Simulation summary

crystal & space group & case & functional & N(E) within ~0.4 eV of EF [states/eV per atom] \\
\hline
HfGe & Pnma & on the lattice of HfSi & optB88-vdW & 0.258 \\